Simulation summary

Formula, Symmetry, Case, Theory, Remark, Result
tetragonal CoCu4Pt5, #123, -, EAM (force field), -, mean atomic volume 13 Å³ per atom
triclinic AlC4Ta2Zr, #1, -, MACE-MPA-0 (machine-learned potential), -, enthalpy of formation -0.4 eV/atom
tetragonal AsCu2NiS4, #121, -, DFT (r2SCAN), -, cell length a 5.240 Å; unit-cell parameter c 10.37 Å; mass density 4.538 g/cm^3; average nearest-neighbour interatomic distance 2.222 Å; minimum distance between any two atoms 2.183 Å
(101)-oriented tetragonal Fe5Si surface, #123, 10.6-Å-thick slab, HSEsol, -, magnetic moment 2.3 μB per atom
tetragonal CoRu2Sc3, #123, -, DFT (PBEsol), -, enthalpy of formation -0.5 eV/atom
tetragonal Ga11Ti5, #99, "point defect Cd_Ga (site 7 of 7), Cd doping level: 4.55%", PBEsol+DMFT, -, largest local d moment surviving at long times in the paramagnet 0.201 μ_B; largest instantaneous d-shell moment m_inst 1.655 μ_B
Hf2RuSi2, C2/m, "Mn substituting for Ru, 1 in 6", DFT (PBEsol), -, substitution energy E_sub 0.5 eV
hexagonal Rh3Ru4, #176, -, DFT (LDA), -, N(E) within ~0.4 eV of E_F 1.048 states/eV per atom
monoclinic Al4As5In4P3, #8, "point defect As_P× (next to 3 Al and 1 In), 32-site supercell", hybrid DFT (HSE06), -, computed largest energy gap near the Fermi level 1.661 eV; computed energy gap between occupied and unoccupied states 1.661 eV
Ta2CrFe3, R-3m, -, WC, -, N(E) within ~0.4 eV of E_F 1.230 states/eV per atom; spin polarisation of the electronic states near the Fermi level -12.94 %; highest spin magnetic moment among all atomic sites 0.726 μ_B
Tl4Cr2F2I5Cl, C2/m, -, HISS, -, magnetic moment 0.6 μB per atom
tetragonal AgBa2Ge3Zn4, #115, "point defect v_Ag×, 40-site supercell", DFT (r2SCAN), -, N(E) within ~0.4 eV of E_F 0.279 states/eV per atom
(11-20)-oriented trigonal BaSn2SrZn2 surface, #164, 6.9-Å-thick slab, optB88-vdW, -, work function φ 3.7 eV
monoclinic Al3As8Ga4In, #6, "point defect Be_Al (site 1 of 3), substitution level 1/6", TASK, -, computed largest energy gap near the Fermi level 1.690 eV; computed energy gap between occupied and unoccupied states 0.000 eV
hexagonal BiMnSbSc3Zr3, #174, -, MACE-MPA-0 (machine-learned potential), -, enthalpy of formation -0.5 eV/atom
(001)-oriented B20 NiSi surface, #198, 8.9-Å-thick slab, hybrid DFT (HSE06), -, N(E) within ~0.2 eV of E_F 0.190 states/eV per atom
kotulskite (PdTe), #194, "point defect Br_Te, substitution level 1/16", DFT (LDA), -, N(E) within ~0.4 eV of E_F 0.540 states/eV per atom
(11-20)-oriented trigonal F6GeLiRb surface, #149, 5.2-Å-thick slab, r²SCAN+D3(BJ), -, ionization potential (IP) 9.5 eV
monoclinic O5VY2, #15, -, DFT (PBEsol), -, highest spin magnetic moment among all atomic sites 0.696 μ_B
hexagonal Co3N, -, "point defect As_Co, substitution level 1/18", DFT (r2SCAN), doubtful, N(E) within ~0.4 eV of E_F 0.774 states/eV per atom; spin polarisation of the electronic states near the Fermi level -42.29 %; total spin moment m_s of the cell 17.68 μ_B; highest spin magnetic moment among all atomic sites 1.624 μ_B
TaO2F, Imma, "neutral F vacancy, 32-atom cell", DFT (PBEsol), doubtful, total spin moment m_s of the cell 0.262 μ_B; highest spin magnetic moment among all atomic sites 0.027 μ_B
hexagonal C2GeNb4Si, #187, -, DFT (PBEsol), -, single-crystal elastic constant C33 296.5 GPa; single-crystal elastic constant C44 181.8 GPa; Hill-averaged Poisson ratio 0.287; longitudinal sound velocity v_l (polycrystalline) 6.885 km s⁻¹; polycrystalline shear wave velocity 3.761 km s⁻¹; Debye temperature from elastic wave velocities 520.0 K
PdAl, P213, "W substituting for Pd, 1 in 16", hybrid DFT (HSE06), -, substitution energy E_sub 3.9 eV
monoclinic Ga2N4ScY, #10, "point defect v_Y×, 32-site supercell, all Δμ = 0 relative to the elemental phases", DFT (r2SCAN), -, energy of formation 8.2 eV
orthorhombic GaIn7P8, #42, -, DD-r²SCANH, -, computed largest energy gap near the Fermi level 1.644 eV; computed energy gap between occupied and unoccupied states 1.644 eV
tetragonal BiIn, #129, "point defect Al_In, substitution level 1/16", DFT (r2SCAN), doubtful: it includes the strain energy of another functional's geometry, substitution energy E_sub 0.4 eV
hexagonal CaP4Ru6, #187, "point defect v_Ru× (4-fold site), 33-site supercell", LAK, "doubtful: the average over energy may be far from the value at the Fermi level itself, and can even change the other way", N(E) within ~0.4 eV of E_F 0.493 states/eV per atom
(010)-oriented orthorhombic BaO3 surface, #41, 10.7-Å-thick slab, hybrid DFT (HSE06), -, computed direct band gap 4.302 eV
ScBi3Sb2Te9, P3m1, "Sn substituting for Bi (site 3 of 3), 1 in 9", HSE06+D3(BJ), -, computed largest energy gap near the Fermi level 0.388 eV; computed energy gap between occupied and unoccupied states 0.000 eV
Li8N2Te, I41md, "P substituting for N, 1 in 8", r²SCAN+rVV10, -, computed largest energy gap near the Fermi level 2.543 eV; computed energy gap between occupied and unoccupied states 2.543 eV
K4In3GaS8, P1, -, DFT (r2SCAN), -, electron band mass 0.36 mₑ
(100)-oriented tetragonal Ga5MoSc2 surface, #107, 9.2-Å-thick slab, hybrid DFT (HSE06), -, computed E_gap 0.0 eV